When La2AgBi [P4/mmm] is calculated with r²SCAN+rVV10, the interband ε2 averaged over 800–2500 nm is 30. We ran r2SCAN on ScZnGa₄ [No. 71] and found that its unscreened free-carrier plasma energy ħω_p is 6.36 eV, its lowest principal unscreened plasma frequency is 5.92 eV, its first (lowest) plasmon energy is 14.17 eV, its plasmonic figure of merit −ε′/ε″ at 633 nm is 0.36, its solar absorptivity of the opaque material is 28 % and its daylight transmittance of a 10 nm film is 12 %. When Zr₇Ru₃ [No. 186] is calculated with r2SCAN, the n(Zr 4d) per atom summed over filled states is 3.0, the occupied Zr 4d band centre relative to EF is -1.91 eV, the n(Ru 4d) per atom summed over filled states is 7.4 and the occupied Ru 4d band centre relative to EF is -2.65 eV. We ran r²SCAN+rVV10 on C₂₈H₂₆FeN₄O₁₈ [No. 2] and found that its saturation magnetisation μ_0M_s is 0.069 T and its degree of spin polarisation at the Fermi energy is -83 %.